{"compound": "CaPS3", "space_group": "R-3", "method": "rVV10", "cell volume per atom [A^3/atom]": 23.7}
{"compound": "ordered BaS₀.₈Te₀.₂", "space_group": "#71", "method": "r²SCAN", "cell volume per atom [A^3/atom]": 35.3}